Crystal  Functional  Entropy of reaction at 298 K and 1 bar [J/(mol K)]  ΔZPE of reaction [kJ/mol]
vapor-phase ligand metathesis of RuH<sub>3</sub>F<sub>2</sub> with SiH<sub>4</sub> giving RuH<sub>4</sub>F and SiH<sub>3</sub>F  ωB97X-D3(BJ)  13.8  -1.6
silyl-transfer reaction IrCl₃ + SiH₂Cl₂ → Ir(SiHCl₂)Cl₂ + HCl in the gas phase  ωB97X-D3(BJ)  -20.9  -4.3